Computed values

| Crystal | Case | Theory | Remark | Result |
|---|---|---|---|---|
| low-density a-InGaZnO4 model with ρ = 5.53 g·cm⁻³ | O atom (of a hydroxyl; neighbours Zn at 1.91 Å (which has 4 O), Zn at 1.97 Å (3 O); H at 1.002 Å; 1.0 Å from the defect) at interstitial H (charge -1; as a hydroxyl; nearest metals Zn at 2.4 Å, Zn at 2.5 Å, Zn at 2.7 Å, In at 3.2 Å and Ga at 3.3 Å) | HSE06 ΔSCF on r2SCAN geometries | a learned potential made the glass; it may ionize in a larger cell; metals trap two of the electrons, and in HSE06 such forms are almost never as stable as charge +1; includes a lasting rearrangement of the glass; without the cell's charged background, about 0.2 eV higher per unit of positive charge | core-level O 1s binding-energy shift (relative to its element's mean in the defect-free film) 0.37 eV |
| silanol-terminated SiO2 (α-cristobalite, (101) face) with 4.9 single ≡Si–OH sites per nm² | O atom (in C4H10AlO4; bonded to O and Al) of the adsorbed product of the step O-AlMe(OiPr)* + O3 → O-Al(OiPr)(OOOMe)* (earlier: AlMe2(OiPr) monomer binds at O-H and loses Me as CH4), surface coverage 0.61 nm⁻² | r2SCAN ΔSCF on r2SCAN+rVV10 geometries | not checked against measurements; the product may have lower forms; less sure, as electrons probably drifted into a level that the hole pulls down | core-level O 1s binding-energy shift (relative to O bonded to O in gaseous O3) -3.28 eV; final-state (screening) part of the O 1s shift (relative to O bonded to O in gaseous O3) -1.45 eV |
| amorphous oxide with a metal composition of In:Ga:Zn = 1:1:2 | O atom (neighbours Zn at 1.92 Å (which has 4 O), Zn at 1.96 Å (3 O), In at 2.17 Å (5 O), In at 2.29 Å (6 O); 3.41 Å from the defect) at an O vacancy holding one H (charge -1; as H on metal; the missing O was bonded to 1 In, 1 Ga and 2 Zn; nearest metals Zn at 1.9 Å, Zn at 1.9 Å, In at 2.5 Å, Ga at 2.9 Å and In at 3.4 Å) | LAK ΔSCF on r2SCAN geometries | not checked against measurements; a learned potential made the glass; it may ionize in a larger cell; metals trap two of the electrons, and in HSE06 such forms are almost never as stable as charge +1; includes a lasting rearrangement of the glass; without the cell's charged background, about 0.2 eV higher per unit of positive charge | core-level O 1s binding-energy shift (relative to its element's mean in the defect-free film) -0.43 eV |
| corundum (Al2O3) | fluorine–hydrogen defect pair (F_O–H_i), charge 0, atom: O with 4 Al at 1.89 to 2.02 Å, 2.6 Å from the defect | r2SCAN ΔSCF | such values missed their lab check | core-level O 1s binding-energy shift (relative to the perfect crystal) 0.24 eV; initial-state part of the O 1s shift (relative to the perfect crystal) 0.34 eV; final-state (screening) part of the O 1s shift (relative to the perfect crystal) -0.10 eV |
| a-Ga2O3 | O atom (neighbours Ga at 1.84 Å (which has 4 O), Ga at 1.90 Å (5 O), Ga at 1.91 Å (5 O)), defect-free, melt-quenched sample 1 | HSE06 ΔSCF on r2SCAN geometries | not checked against measurements; a learned potential made the glass | core-level O 1s binding-energy shift (relative to its element's mean in the defect-free film) 0.20 eV |
| SiO2/Si(111) interface | O atom (bonded to 2 Si at 1.60 to 1.66 Å with an angle of 150°; 3.7 Å from the defect's centre; 0.9 Å into the amorphous SiO2 from the interface) at a Si dangling bond (backed by three Si, a centre of the Pb family) (charge -1; 0.3 Å into the Si from the interface) in a stack | HSE06 ΔSCF | atoms' shifts narrowly missed their lab check; one small model of the interface | core-level O 1s binding-energy shift (relative to the same atom without the defect) -0.44 eV |
| a-HfO2/ML-MoS2 | O atom (bonded to 4 Hf at 2.09 to 2.43 Å; 2.6 Å from the defect's centre; 3.0 Å into the amorphous HfO2 from the interface) at an O dangling bond (backed by two Hf) (charge -1; 1.2 Å into the amorphous HfO2 from the interface) in a stack | r2SCAN ΔSCF on HSE06+D3(BJ) geometries | atoms' shifts narrowly missed their lab check; one small model of the interface | core-level O 1s binding-energy shift (relative to the mean line inside the amorphous HfO2 without the defect) -0.36 eV |